Formula; Symmetry; Theory; Remark; Energy of mixing from Zn3CoN and MnZn3N in the P4/mmm structure [meV/atom]
MnZn₆CoN₂; I4/mmm; PBEsol+SOC; doubtful: the cell and its end members may not have kept one structure; -10.54